Calculated properties

cubic calcium monotelluride (Fm3̄m), temperature: 300
functional: Boltzmann equation in PET-MAD, on a structure that the potential relaxed and DFT didn't
mean lattice thermal conductivity κL at room temperature (BTE, machine learning potential): 8.47 W m-1 K-1
maximum directional lattice thermal conductivity κ_lat at room temperature (BTE with MLIP force constants): 8.47 W m-1 K-1
lattice thermal conductivity along the least conductive direction at room temperature (BTE, machine-learned potential): 8.47 W m-1 K-1
highest-to-lowest directional ratio of lattice thermal conductivity κl at room temperature obtained by solving the BTE with a machine learning potential (MLP): 1.00
direction-averaged LTC in the isotopically pure limit at room temperature (MLP-based phonon BTE): 8.77 W m-1 K-1
mean ratio of phonon linewidth to phonon frequency at room temperature from the Boltzmann equation with MLIP force constants: 1.67 %

wurtzite-derived magnesium germanium nitride, temperature: 300
functional: Boltzmann equation in PET-MAD, on a structure that the potential relaxed and DFT didn't
mean lattice thermal conductivity κL at room temperature (BTE, machine learning potential): 63.39 W m-1 K-1
maximum directional lattice thermal conductivity κ_lat at room temperature (BTE with MLIP force constants): 67.98 W m-1 K-1
lattice thermal conductivity along the least conductive direction at room temperature (BTE, machine-learned potential): 60.30 W m-1 K-1
highest-to-lowest directional ratio of lattice thermal conductivity κl at room temperature obtained by solving the BTE with a machine learning potential (MLP): 1.13
direction-averaged LTC in the isotopically pure limit at room temperature (MLP-based phonon BTE): 69.69 W m-1 K-1
mean ratio of phonon linewidth to phonon frequency at room temperature from the Boltzmann equation with MLIP force constants: 0.41 %

tetragonal Al₂BeTe₄ (I4̄), temperature: 300
functional: Boltzmann equation in PET-MAD, on a structure that the potential relaxed and DFT didn't
mean lattice thermal conductivity κL at room temperature (BTE, machine learning potential): 10.38 W m-1 K-1
maximum directional lattice thermal conductivity κ_lat at room temperature (BTE with MLIP force constants): 10.55 W m-1 K-1
lattice thermal conductivity along the least conductive direction at room temperature (BTE, machine-learned potential): 10.30 W m-1 K-1
highest-to-lowest directional ratio of lattice thermal conductivity κl at room temperature obtained by solving the BTE with a machine learning potential (MLP): 1.02
direction-averaged LTC in the isotopically pure limit at room temperature (MLP-based phonon BTE): 11.23 W m-1 K-1
mean ratio of phonon linewidth to phonon frequency at room temperature from the Boltzmann equation with MLIP force constants: 0.59 %

orthorhombic aluminum(III) oxide (Pna2₁), temperature: 300
functional: Boltzmann equation in PET-MAD, on a structure that the potential relaxed and DFT didn't
mean lattice thermal conductivity κL at room temperature (BTE, machine learning potential): 9.58 W m-1 K-1
maximum directional lattice thermal conductivity κ_lat at room temperature (BTE with MLIP force constants): 11.60 W m-1 K-1
lattice thermal conductivity along the least conductive direction at room temperature (BTE, machine-learned potential): 8.44 W m-1 K-1
highest-to-lowest directional ratio of lattice thermal conductivity κl at room temperature obtained by solving the BTE with a machine learning potential (MLP): 1.37
direction-averaged LTC in the isotopically pure limit at room temperature (MLP-based phonon BTE): 9.58 W m-1 K-1
mean ratio of phonon linewidth to phonon frequency at room temperature from the Boltzmann equation with MLIP force constants: 1.04 %
lab value: Al2O3 (phase not stated): thermal conductivity 0.4 W/(cm K) (ceramic, 99.5% Al2O3)